Computed values

## hexagonal Sc3NiAl5 [P-62m, no. 189]
PBEsol results
elastic tensor component C33: 151.8 GPa
elastic tensor component C44: 95.34 GPa
νH: 0.211
polycrystalline longitudinal sound velocity: 7.353 km s⁻¹
isotropic aggregate VS: 4.449 km s⁻¹
ΘD (elastic): 566.1 K

## rhombohedral ZrTeHI [R3m, no. 160]
rVV10 results
elastic tensor component C33: 45.48 GPa
elastic tensor component C44: 9.96 GPa
νH: 0.259

## tetragonal HfZrGe [P4/nmm, no. 129]
PBEsol results
elastic tensor component C33: 280.9 GPa
elastic tensor component C44: 70.40 GPa
νH: 0.297

## rhombohedral Ba2Mg3In [R-3m, no. 166]
HSE06 results
elastic tensor component C33: 46.43 GPa
elastic tensor component C44: 16.10 GPa
νH: 0.241
polycrystalline longitudinal sound velocity: 3.450 km s⁻¹
isotropic aggregate VS: 2.015 km s⁻¹
ΘD (elastic): 207.5 K

## tetragonal Ca3PN3 [P4/mmm, no. 123]
HSE06 results
elastic tensor component C33: 181.0 GPa
elastic tensor component C44: 65.37 GPa
νH: 0.192
polycrystalline longitudinal sound velocity: 7.188 km s⁻¹
isotropic aggregate VS: 4.437 km s⁻¹
ΘD (elastic): 584.9 K

## tetragonal Cr3S2 [I4/mmm, no. 139]
rVV10 results
elastic tensor component C33: 81.78 GPa
elastic tensor component C44: 3.15 GPa
νH: 0.330

## tetragonal TiZnSb [P4/nmm, no. 129]
PBEsol results
elastic tensor component C33: 109.1 GPa
elastic tensor component C44: 23.96 GPa
Drude ħω_p (rms average over x, y and z): 4.224 eV
in-plane Drude plasma frequency: 4.458 eV
Drude plasma energy ħω_p along the c axis: 3.711 eV
bulk resistivity × MFP, directional mean: 10.45 10⁻¹⁶ Ω m²

## tetragonal La4P3Se [I4/mmm, no. 139]
PBEsol results
elastic tensor component C33: 189.6 GPa
elastic tensor component C44: 30.53 GPa
νH: 0.257
polycrystalline longitudinal sound velocity: 5.010 km s⁻¹
isotropic aggregate VS: 2.864 km s⁻¹
ΘD (elastic): 316.5 K

## Sc2InS [R3m]
PBEsol results
elastic tensor component C33: 148.5 GPa
elastic tensor component C44: 53.96 GPa
Drude ħω_p (rms average over x, y and z): 3.538 eV
in-plane Drude plasma frequency: 3.987 eV
Drude plasma energy ħω_p along the c axis: 2.401 eV
bulk resistivity × MFP, directional mean: 18.96 10⁻¹⁶ Ω m²

## tetragonal ZrIr5P [P4/mmm, no. 123]
PBEsol results
elastic tensor component C33: 496.9 GPa
elastic tensor component C44: 132.0 GPa
νH: 0.288
polycrystalline longitudinal sound velocity: 5.334 km s⁻¹
isotropic aggregate VS: 2.911 km s⁻¹
ΘD (elastic): 393.5 K

## trigonal In5AlN3P3 [P3m1, no. 156]
HSE06 results
elastic tensor component C33: 191.2 GPa
elastic tensor component C44: 34.61 GPa
νH: 0.311
empirically predicted hardness HV: 6.298 GPa
polycrystalline longitudinal sound velocity: 5.375 km s⁻¹
isotropic aggregate VS: 2.812 km s⁻¹

## tetragonal LaAu2ZnSi [I-4m2, no. 119]
PBEsol results
elastic tensor component C33: 136.7 GPa
elastic tensor component C44: 40.45 GPa
Drude ħω_p (rms average over x, y and z): 4.704 eV
in-plane Drude plasma frequency: 5.055 eV
Drude plasma energy ħω_p along the c axis: 3.909 eV
bulk resistivity × MFP, directional mean: 15.10 10⁻¹⁶ Ω m²

## CaAg3Ga2 [P6/mmm]
PBEsol results
elastic tensor component C33: 141.0 GPa
elastic tensor component C44: 34.48 GPa
Drude ħω_p (rms average over x, y and z): 5.452 eV
in-plane Drude plasma frequency: 4.571 eV
Drude plasma energy ħω_p along the c axis: 6.883 eV
bulk resistivity × MFP, directional mean: 13.44 10⁻¹⁶ Ω m²

## rhombohedral Ta2W5 [R-3m, no. 166]
PBEsol results
elastic tensor component C33: 439.0 GPa
elastic tensor component C44: 136.6 GPa
νH: 0.306
polycrystalline longitudinal sound velocity: 4.948 km s⁻¹
isotropic aggregate VS: 2.615 km s⁻¹
ΘD (elastic): 344.3 K

## rhombohedral RbAg2RhF6 [R-3, no. 148]
PBEsol results
elastic tensor component C33: 37.30 GPa
elastic tensor component C44: 14.03 GPa
νH: 0.357
polycrystalline longitudinal sound velocity: 3.270 km s⁻¹
isotropic aggregate VS: 1.541 km s⁻¹
ΘD (elastic): 203.2 K

## hexagonal W2Ru3Ir3 [P-6m2, no. 187]
PBEsol results
elastic tensor component C33: 744.1 GPa
elastic tensor component C44: 202.7 GPa
νH: 0.246
polycrystalline longitudinal sound velocity: 6.022 km s⁻¹
isotropic aggregate VS: 3.497 km s⁻¹
ΘD (elastic): 478.7 K

## hexagonal Mg4IrPdIn2 [P-6m2, no. 187]
PBEsol results
elastic tensor component C33: 124.5 GPa
elastic tensor component C44: 23.31 GPa
νH: 0.345
polycrystalline longitudinal sound velocity: 4.277 km s⁻¹
isotropic aggregate VS: 2.080 km s⁻¹
ΘD (elastic): 259.4 K

## tetragonal Sc3RhNi2 [P4/mmm, no. 123]
vdW-DF2 results
elastic tensor component C33: 158.3 GPa
elastic tensor component C44: 41.25 GPa
νH: 0.329
polycrystalline longitudinal sound velocity: 5.281 km s⁻¹
isotropic aggregate VS: 2.668 km s⁻¹
ΘD (elastic): 345.5 K

## tetragonal NaAgCl2 [P-4m2, no. 115]
PBEsol results
elastic tensor component C33: 20.37 GPa
elastic tensor component C44: 3.92 GPa
νH: 0.439
ΘD (elastic): 106.7 K

## trigonal TaV3C2N2 [P3m1, no. 156]
PBEsol results
elastic tensor component C33: 643.3 GPa
elastic tensor component C44: 231.6 GPa
νH: 0.242
polycrystalline longitudinal sound velocity: 8.299 km s⁻¹
isotropic aggregate VS: 4.843 km s⁻¹
ΘD (elastic): 758.4 K

## hexagonal ScCu2Ga3 [P6/mmm, no. 191]
PBEsol results
elastic tensor component C33: 227.5 GPa
elastic tensor component C44: 64.38 GPa
νH: 0.261
polycrystalline longitudinal sound velocity: 5.271 km s⁻¹
isotropic aggregate VS: 2.999 km s⁻¹
ΘD (elastic): 401.3 K

## trigonal InGe2Te3 [P-3m1, no. 164]
PBEsol results
elastic tensor component C33: 76.02 GPa
elastic tensor component C44: 37.35 GPa
Drude ħω_p (rms average over x, y and z): 4.352 eV
in-plane Drude plasma frequency: 4.197 eV
Drude plasma energy ħω_p along the c axis: 4.647 eV
bulk resistivity × MFP, directional mean: 20.25 10⁻¹⁶ Ω m²

## AgIn4AlSe8 [P-42m]
PBEsol results
elastic tensor component C33: 36.82 GPa
elastic tensor component C44: 18.40 GPa
νH: 0.283
polycrystalline longitudinal sound velocity: 3.064 km s⁻¹
isotropic aggregate VS: 1.686 km s⁻¹
ΘD (elastic): 185.9 K

## trigonal SrZrSO6 [P312, no. 149]
PBEsol results
elastic tensor component C33: 116.5 GPa
elastic tensor component C44: 39.82 GPa
νH: 0.311
polycrystalline longitudinal sound velocity: 6.277 km s⁻¹
isotropic aggregate VS: 3.287 km s⁻¹
ΘD (elastic): 466.1 K